Simulation summary

## polar orthorhombic (Pca21) ZrO2 with Mg on 6.25% of the cation sites and compensating vacancies on 3.12% of the O sites, stress-free, one quasi-random Zr30Mg2O62 cell, single domain, axis 1 the long one and 3 along the polarization as counted from fluorite
DFT-r2SCAN results
remark: not checked against measurements
e33: -0.66 C/m²
e31: -0.60 C/m²
e32: -1.42 C/m²
e15: -0.03 C/m²
e24: 0.84 C/m²

## polar o-Hf0.25Zr0.75O2 with 6.25% of the cations replaced by Ce, unstressed, one Zr23Hf7Ce2O64 special quasi-random structure, single-domain, long axis labelled 1, positive 3 along the polarization relative to the fluorite parent phase
DFT-r2SCAN results
remark: not checked against measurements
e33: -1.52 C/m²
e31: -1.88 C/m²
e32: -1.80 C/m²
e15: -0.27 C/m²
e24: 0.70 C/m²

## wz-GaN:Sr,Ti with 4.17% Sr and 4.17% Ti as percentages of all cation sites, fully relaxed, single Ga44Sr2Ti2N48 SQS, single domain
r²SCAN+rVV10 results
remark: not checked against measurements
e33: 0.84 C/m²
e31: -0.40 C/m²
e15: -0.31 C/m²
e31,eff of a substrate-clamped thin film: -0.65 C/m²

## polar orthorhombic (Pca21) Hf0.5Zr0.5O2 with Cd on 3.12% of the cation sites and compensating vacancies on 1.56% of the O sites, stress-free, one quasi-random Zr16Hf15CdO63 cell, single domain, axis 1 the long one and 3 along the polarization as counted from fluorite
DFT-r2SCAN results
remark: not checked against measurements
e33: -1.18 C/m²
e31: -1.60 C/m²
e32: -1.59 C/m²
e15: -0.23 C/m²
e24: 0.64 C/m²

## wurtzite AlN with 8.33% Y on the cation sublattice, (0001) growth plane, -3% biaxial strain, one quasi-random Al44Y4N48 simulation cell, free of domain walls
DFT (LDA) results
remark: not checked against measurements
e33: 1.25 C/m²
e31: -0.84 C/m²
e15: -0.64 C/m²
e31,eff of a substrate-clamped thin film: -1.26 C/m²

## wz-GaN:Zn,Hf with 16.7% Zn and 16.7% Hf as percentages of all cation sites, fully relaxed, single Ga32Zn8Hf8N48 SQS, single domain
DFT-HSE06 results
remark: not checked against measurements
e33: 1.54 C/m²
e31: -0.49 C/m²
e15: -0.25 C/m²
e31,eff of a substrate-clamped thin film: -1.13 C/m²

## wurtzite Al0.75Sc0.25N with 8.33% B on the cation sublattice, (0001) growth plane, +3% biaxial strain, one quasi-random Al32Sc12B4N48 simulation cell, free of domain walls
DFT-r2SCAN results
remark: not checked against measurements
e33: 3.06 C/m²
e31: -0.45 C/m²
e15: -0.04 C/m²
e31,eff of a substrate-clamped thin film: -2.37 C/m²

## wz-GaN:Li,Si with 2.08% Li and 4.17% Si as percentages of all cation sites, fully relaxed, single Ga45Si2LiN48 SQS, single domain
r²SCAN+rVV10 results
remark: not checked against measurements
e33: 0.80 C/m²
e31: -0.44 C/m²
e15: -0.31 C/m²
e31,eff of a substrate-clamped thin film: -0.63 C/m²

## wurtzite AlN with B on 16.7% of the cation sites, with the dopants filling whole columns along c, stress-free, Al40B8N48 cell, single domain
r²SCAN+rVV10 results
remark: not checked against measurements
e33: 1.42 C/m²
e31: -0.53 C/m²
e15: -0.19 C/m²
e31,eff of a substrate-clamped thin film: -0.98 C/m²

## Pca2₁ HfO2 with 12.5% Cr on cation sites, compensated by vacancies on 3.12% of O sites, unstressed, one Hf28Cr4O62 special quasi-random structure, single-domain, long axis labelled 1, positive 3 along the polarization relative to the fluorite parent phase
DFT-HSE06 results
remark: not checked against measurements
e33: -1.10 C/m²
e31: -1.36 C/m²
e32: -1.12 C/m²
e15: -0.23 C/m²
e24: 0.44 C/m²

## polar o-HfO2 with 6.25% of the cations replaced by Ce, one Hf30Ce2O64 quasi-random supercell as a single-domain (001) film, equibiaxial strain of +2%, Voigt axes set with 1 on the long axis and 3 on the polarization vector counted from the fluorite structure
DFT-PBEsol results
remark: not checked against measurements
e33: -2.05 C/m²
e31: -2.80 C/m²
e32: -1.77 C/m²
e15: -0.53 C/m²
e24: 0.48 C/m²

## wurtzite GaN co-doped with Be on 8.33% of cation sites and O on 8.33% of anion sites, fully relaxed, single Ga44Be4N44O4 SQS, single domain
DFT-PBEsol results
remark: not checked against measurements
e33: 0.79 C/m²
e31: -0.18 C/m²
e15: -0.15 C/m²
e31,eff of a substrate-clamped thin film: -0.36 C/m²

## polar Pca2₁ ZrO2 with cation-site fractions of 6.25% Al and 6.25% Ta, unstressed, one Zr28Al2Ta2O64 special quasi-random structure, single-domain, long axis labelled 1, positive 3 along the polarization relative to the fluorite parent phase
DFT (LDA) results
remark: not checked against measurements
e33: -1.89 C/m²
e31: -1.78 C/m²
e32: -1.91 C/m²
e15: -0.27 C/m²
e24: 0.89 C/m²

## wurtzite AlN with 33.3% Gd on the cation sublattice, (0001) growth plane, +1% biaxial strain, one quasi-random Al32Gd16N48 simulation cell, free of domain walls
DFT (LDA) results
remark: not checked against measurements
e33: 2.21 C/m²
e31: -0.76 C/m²
e15: -0.39 C/m²
e31,eff of a substrate-clamped thin film: -1.97 C/m²

## Pca2₁ Hf0.5Zr0.5O2 with 12.5% Er on cation sites, compensated by vacancies on 3.12% of O sites, unstressed, one Hf14Zr14Er4O62 special quasi-random structure, single-domain, long axis labelled 1, positive 3 along the polarization relative to the fluorite parent phase
DFT-HSE06 results
remark: not checked against measurements; functionals disagree widely
e33: -0.44 C/m²

## ZrO2 in the polar orthorhombic Pca2_1 phase, biaxially strained (+2%) (001) film, monodomain state, direction 1 the long axis and direction 3 the polar axis, with P measured from fluorite
r²SCAN+rVV10 results
remark: not checked against measurements
e33: -2.28 C/m²
e31: -2.99 C/m²
e32: -2.20 C/m²
e15: -0.54 C/m²
e24: 0.58 C/m²